DFT results

cubic Ta in Im-3m, no. 229, exchange of a solute Si atom with a neighboring Ta vacancy, 2.86 Å hop along (0.5, 0.5, 0.5) in fractional coordinates by RPBE (remark: not checked against measurements) → saddle-point energy relative to the initial state 0.40 eV
cubic W in Im-3m, no. 229, exchange of a solute Ir atom with a neighboring W vacancy, 2.74 Å hop along (0.5, 0.5, 0.5) in fractional coordinates by GGA-PBEsol (remark: not checked against measurements) → saddle-point energy relative to the initial state 1.14 eV